Calculated properties

compound  symmetry  theory  electron effective mass [m_e]
Rb₃SmY₂Se₆ (rubidium samarium yttrium selenide)  C2/m  r2SCAN+rVV10  0.53
FrAsBrF3  C2/m  r²SCAN  2.40
weberite-type TaLa₃O₇  -  r²SCAN  1.90
alpha-V₂Zn₂O₇  -  r²SCAN  3.00